Computed values

ordered Ga2.5Al2.5C3N (P3m1), strained +3.6% in shear between [11-20] and [1-100] by DFT-PBEsol => calculated band gap 0.2 eV
GaAl3P3As (Cm), +2% biaxial strain in the (001) plane, other dimensions held by PET-MAD-S 1.6+D3(BJ) (machine-learned potential) => energy relative to the unstrained cell 9.294 meV/atom, mean in-plane stress, positive in tension 3.421 GPa
rhombohedral LaGaO3 (R-3c), starting from the R3c structure by DFT-PBE => density 7.024 g/cm³, mean distance to the nearest neighbour 2.084 Å, lattice constant a 5.590 Å, lattice constant c 13.45 Å, shortest distance from Ga to another atom 2.002 Å; vs measured: a = 5.543, c = 13.437 Å (trigonal); LaGaO3 (perovskite, Pnma): density = 7.208 g/cm³ (from unit-cell volume)
Eu1 Ga3 Ir2 (Cmcm) by PBE+U => lattice constant a 10.07 Å, lattice constant b 7.989 Å, lattice constant c 5.689 Å